Compound; Space group; Functional; Formation energy per atom [eV/atom]
MnCuTeO6; P1, no. 1; r²SCAN+U; -1.26
SnPbS3; C2/m, no. 12; r²SCAN+rVV10; -0.50
ScB; R-3m; DFT (PBE); -0.62
Au2HgS2; Cmce, no. 64; r²SCAN+rVV10; -0.14